Calculated properties

We ran PET-OMat-S (machine-learned potential) on neutral antisite aluminum on the hafnium sublattice (Al_Hf) in Al₃PdHf₂ (P6₃/mmc, No. 194) (36-atom cell, from the pure elements) and found that its ΔE_f is 0.9 eV.

We ran PBEsol on a neutral selenium vacancy (V_Se) (8-fold site) in Cu₄CsSe₃ (P4/mmm, No. 123) (32-atom cell, from the pure elements) and found that its ΔE_f is 1.3 eV.

We ran r2SCAN+rVV10 on a neutral niobium vacancy (V_Nb) in Pt₅Nb₄Ge₅ (P1, No. 1) (28-atom cell, from the pure elements) and found that its ΔE_f is 3.8 eV.

We ran HSE06 on a neutral zinc vacancy (V_Zn) (site 2 of 4) in Zn₆CuIr (Pmm2, No. 25) (32-atom cell, from the pure elements) (remark: doubtful: it includes the strain energy of another functional's geometry) and found that its ΔE_f is 0.7 eV.

When a neutral fluorine interstitial defect (Fᵢ) in orthorhombic MnCu₂GeSe₄ (32-atom cell, from the pure elements) is calculated with vdW-DF-C09 (remark: doubtful: it includes the strain energy of another functional's geometry), the ΔE_f is -2.7 eV.

When a neutral Se vacancy (site 2 of 2) in Sn4S3Se2Te3 (P3m1) (36-atom cell, from the pure elements) is calculated with r2SCAN+D3(BJ) (remark: doubtful: a reported test of magnetic order or of stability may not show what is said of it), the ΔE_f is 0.9 eV.

When a neutral zinc vacancy (V_Zn) (site 3 of 3) in Ga₃Zn₄Ba₂Si (P4̄m2, No. 115) (30-atom cell, from the pure elements) is calculated with r²SCAN, the ΔE_f is 1.0 eV.

When a neutral Sb-on-S antisite in Ba4SbS2 (P21/m) (28-atom cell, from the pure elements) is calculated with LDA (remark: doubtful: it includes the strain energy of another functional's geometry), the ΔE_f is 1.7 eV.

We ran HSE06 on a neutral oxygen vacancy (V_O) (site 2 of 7) in sodium hexatitanate (Na₂Ti₆O₁₃) (C2/m, No. 12) (42-atom cell, from the pure elements) (remark: doubtful: it includes the strain energy of another functional's geometry) and found that its ΔE_f is 6.0 eV.

We ran HSE06 on a neutral boron interstitial defect (Bᵢ) in VTa₃Hf₂C₆ (C2/m, No. 12) (36-atom cell, from the pure elements) (remark: doubtful: it includes the strain energy of another functional's geometry) and found that its ΔE_f is 2.3 eV.

We ran PBEsol on neutral antisite vanadium on the nickel sublattice in AlNi₂V (P4/mmm, No. 123) (32-atom cell, from the pure elements) and found that its ΔE_f is 0.9 eV.

We ran PBEsol on a neutral hydrogen vacancy (V_H) in cubic perovskite cesium calcium hydride (40-atom cell, from the pure elements) and found that its ΔE_f is 1.3 eV.

When a neutral hafnium vacancy (V_Hf) (site 1 of 2) in Nb₃TaHf₂N₆ (P3m1, No. 156) (48-atom cell, from the pure elements) is calculated with PBEsol, the ΔE_f is 2.8 eV.

We ran BLYP on a neutral barium vacancy (V_Ba) in ScBa₂P₂ (C2/c, No. 15) (30-atom cell, from the pure elements) (remark: doubtful: it includes the strain energy of another functional's geometry) and found that its ΔE_f is 0.7 eV.

When a neutral tin vacancy (V_Sn) (next to 3 Ge and 1 Si) in Sn₂GeSi₉ (P3m1, No. 156) (48-atom cell, from the pure elements) is calculated with PET-OMat-S (machine-learned potential), the ΔE_f is 1.1 eV.

When neutral antisite antimony on the gallium sublattice (Sb_Ga) in Al₃GaSb₄ (I4̄2m, No. 121) (32-atom cell, from the pure elements) is calculated with MACE-MPA-0 (machine-learned potential), the ΔE_f is 1.2 eV.

We ran vdW-DF2 on a neutral antimony vacancy (V_Sb) in Ba₅Sb₃ (P6₃/mcm, No. 193) (32-atom cell, Sb-rich) (remark: doubtful: it includes the strain energy of another functional's geometry) and found that its ΔE_f is 4.3 eV.

We ran HSE06+D3(BJ) on a neutral titanium vacancy (V_Ti) (10-fold site) in Ti₃Te₂ (I4/mmm, No. 139) (45-atom cell, Ti-rich) (remark: doubtful: it includes the strain energy of another functional's geometry) and found that its ΔE_f is 2.9 eV.

When a neutral lithium interstitial defect (Liᵢ) in Sn₄S₄Se₃Te (Pm, No. 6) (24-atom cell, from the pure elements) is calculated with rVV10, the ΔE_f is -1.9 eV.

When neutral antisite selenium on the copper sublattice (Se_Cu) in MnCuNaSe₂ (Cm, No. 8) (30-atom cell, from the pure elements) is calculated with MACE-MPA-0 (machine-learned potential), the ΔE_f is 1.0 eV.

We ran PET-OMat-S (machine-learned potential) on neutral antisite silicon on the manganese sublattice (Si_Mn) in AlMnSi (Pnma, No. 62) (24-atom cell, from the pure elements) and found that its ΔE_f is 3.8 eV.

When neutral antisite rhodium on the silver sublattice (Rh_Ag) in RhAg₂Cl₆ (R3̄, No. 148) (36-atom cell, from the pure elements) is calculated with r²SCAN (remark: doubtful: it includes the strain energy of another functional's geometry), the ΔE_f is -1.3 eV.

When a neutral O interstitial in LaNiO6At (P312) (27-atom cell, from the pure elements) is calculated with PBEsol (remark: doubtful: the cell isn't fully relaxed), the ΔE_f is 1.4 eV.

When a neutral Cl vacancy (4-fold site) in KGeCl3 (P-1) (30-atom cell, from the pure elements) is calculated with PBEsol, the ΔE_f is 2.7 eV.